Calculated properties

r2SCAN gives an N DB with two Si back bonds near the Si3N4/Al0.25Ga0.75N interfaces on the polar faces (3.3 Å into the amorphous Si3N4 from interface 2, the N face, (000-1), of Al0.25Ga0.75N against Si3N4, total charge +1, reaction: N-H + H on an anion → bare N + H2) (remark: one path at one site in one model; not checked against measurements) a relative IS energy (reference: neutral dangling bond alone + H2 gas + hole at Ev of Al0.25Ga0.75N) of -4.77 eV. r2SCAN predicts that a (Ga2Al)≡N• dangling bond near the SiO2/polar Al0.25Ga0.75N interfaces (0.8 Å into the Al0.25Ga0.75N from interface 2, the N face, (000-1), of Al0.25Ga0.75N against SiO2, total charge +1, reaction: N-H + H on an anion → bare N + H2) (remark: one path at one site in one model; not checked against measurements) has a relative IS energy (reference: neutral dangling bond alone + H2 gas + hole at Ev of Al0.25Ga0.75N) of -4.55 eV. HISS predicts that an N dangling bond (backed by two Ga and one Al) near the interface of Al2O3 on Al0.25Ga0.75N(0001) (1.1 Å into the Al0.25Ga0.75N from interface 2, the N face, (000-1), of Al0.25Ga0.75N against Al2O3, total charge +1, reaction: among the atoms of N-H + H on an anion, a step that breaks N-H and O-H and forms N-H and O-H) (remark: one path at one site in one model; not checked against measurements) has a relative IS energy (reference: neutral dangling bond alone + H2 gas + hole at Ev of Al0.25Ga0.75N) of -4.20 eV and a final-state energy minus the summed energies of the lone neutral dangling bond, gas-phase H2 and a hole at the Al0.25Ga0.75N valence band edge of -4.20 eV.